First-principles data

orthorhombic CuTe(001)/orthorhombic Bi2SiO5(100) stack
functional: r²SCAN+rVV10 with HSE06 band edges
remark: this method failed a lab check: a barrier's change between two metals on one substrate
p-type Schottky barrier: 1.90 eV

Ta3Pd/a-ZrO2
functional: r²SCAN with HSE06 band edges
remark: a learned potential made the glass; doubtful
p-type Schottky barrier: 3.949 eV

crystalline CuMo/a-HfO2, with 4.5 interfacial O atoms per nm²
functional: r²SCAN with HSE06 band edges
remark: a learned potential made the glass; doubtful
p-type Schottky barrier: 3.609 eV

crystalline Mo3AlC4/a-Al2O3, with 7 interfacial O atoms per nm²
functional: r²SCAN with HSE06 band edges
remark: a learned potential made the glass; doubtful
p-type Schottky barrier: 3.845 eV